[HSE] ScNiAl4 in #11: computed band gap E_g = 0.0 eV
[HISS] TiRuSi (1 0 0) surface in #62, slab thickness = 9.0 Å: computed band gap E_g = 0.0 eV
[HISS+SOC] YAuO (1 0 0) surface in #129, slab thickness = 5.7 Å: computed band gap E_g = 0.7 eV
[BLYP] Ba8Mg2InSn in #139: computed band gap E_g = 0.0 eV